GLLB-SC run on C3GeSi (Cm, monoclinic) finished: directionally averaged hole effective mass (harmonic mean) = 0.346 m_e
r2SCAN meta-GGA run on Si2SeO3 (C2) finished: cell volume per atom = 17.5 Å3/atom
mBEEF run on GeLa2Zn (Fm-3m, cubic) finished: mean density of states in a window of roughly ±0.2 eV centred on EF = 0.671 states/eV per atom, mean magnitude of the group velocity on the Fermi surface = 3.776 10⁵ m/s
HSE06+D3 run on nickel dioxide (P6_3mc, hexagonal), (0001) in-plane biaxial strain of +0.75% finished: a-axis length = 2.781 Å, crystallographic density Dx = 4.950 g/cc, average nearest-neighbor distance = 1.852 Å, shortest center-to-vertex distance in the Ni coordination polyhedron = 1.852 Å, first-shell Ni bond distance (max.) = 1.852 Å, out-of-plane strain ε⊥ for the (0001) orientation = -0.569 %